DFT results

Formula, System, Functional, Remark, Surface-normal component of the infrared intensity per cell [km/mol]
clean β-Si3N4(0001) surface, "band of the rock of CH3 bonded to N (mixed with the rock of CH3 bonded to C; twist of CH2 bonded to C and N; the highest in wavenumber of 3 such; one mode per cell) at the reacting site after the step Hf(NEtMe)4 → Hf(NEtMe)3* + NEtMe*, cell area 1.5 nm²", DFT (PBEsol), not checked against measurements; the product may have lower forms, 1.7
Si(100)-(2×1)-H phase with all dimers doubly occupied as H–Si–Si–H, "band of the bend of SiH bonded to three Si (4 modes per cell) at the reacting site before the step Si-H* + MoO2Cl2 → Si-MoO2Cl* + HCl, cell area 1.2 nm²", DFT (PBEsol), not checked against measurements, 0.3
amorphous SiO2 surface with 4.1 OH groups per nm², "band of the umbrella of CH3 bonded to N (mixed with the antisymmetric deformation of CH3 bonded to N; 4 modes per cell) at the reacting site before the step O-H* + O-Hf(C5H5)(NMe2)2* → (O)2Hf(C5H5)(NMe2)* + HNMe2 (earlier: HfCp(NMe2)3 binds at O-H and loses NMe2 as HNMe2), cell area 1.5 nm²", r²SCAN+rVV10, "not checked against measurements; one small patch, and a learned potential made the glass", 1.5
adsorbate-free Ru(0001), "band of the umbrella of CH3 bonded to C (one mode per cell) at the reacting site after the step EtSH → SEt* + H* (EtSH dissociates at a bond to H), cell area 1.0 nm²", r²SCAN+rVV10, not checked against measurements; the product may have lower forms, 0.1